| crystal | symmetry | functional | result |
|---|---|---|---|
| alpha-GeSe | Pnma | r2SCAN+D4 | E$_{exf}$ per unit area 26.8 meV/Å^2; non-dispersion part of the exfoliation energy 13.4 meV/Å^2 |
| triclinic Co$_{2}$O$_{12}$Si$_{4}$Ti | No. 2 | r2SCAN+U+rVV10 | E$_{exf}$ per unit area 15.3 meV/Å^2 |
| monoclinic B$_{2}$O$_{11}$Si$_{4}$ | No. 12 | r2SCAN+rVV10 | E$_{exf}$ per unit area 6.5 meV/Å^2 |
| monoclinic AlBiS$_{3}$ | No. 6 | r2SCAN+rVV10 | E$_{exf}$ per unit area 29.0 meV/Å^2 |
| VF4 | Pmna | r2SCAN+U+rVV10 | E$_{exf}$ per unit area 14.3 meV/Å^2 |
| AgCrP2S6 | P2/c | r2SCAN+rVV10 | E$_{exf}$ per unit area 16.7 meV/Å^2 |
| triclinic S$_{29}$Ta$_{14}$ | No. 1 | r2SCAN+rVV10 | E$_{exf}$ per unit area 14.7 meV/Å^2 |
| triclinic Mn$_{2}$O$_{5}$Se | No. 2 | r2SCAN+U+rVV10 | E$_{exf}$ per unit area 26.8 meV/Å^2; non-dispersion part of the exfoliation energy 11.5 meV/Å^2 |